Computed values

Compound & Case & Functional & Remark & Reaction energy (from the separated reactants to the product) [eV] \\
\hline
Ge(100)-(2×1), with one F on each dimer atom & etch step (*Ge)2(*GeF)GeF + F(g) → (*Ge)(*GeF)GeF2 + *Ge• (F• breaking the Ge-Ge back bond), 1.28 nm² cell & r²SCAN+rVV10 & not checked against measurements; a structure isn't fully relaxed; its electronic state is in doubt & -3.10 \\